Calculated properties

With r²SCAN, we obtain for a Ti2Ag(101) slab (I4/mmm) (5.6 Å thick film) an electronic density of states near the Fermi level (within about 0.2 eV) of 1.401 states/eV per atom.